Task: estimate the DFT-PBEsol result for randomly distributed substitutional Ar on Al sites in Al (aluminium) (space group Fm-3m) (2.9 defects per 100 lattice sites) (remark: many defects may have changed form on relaxing).
Answer: typical d_NN(Ar–Ar) 4.44 Å, typical nearest-neighbor distance from Ar to Al 2.93 Å and typical d_NN(Al–Al) 2.78 Å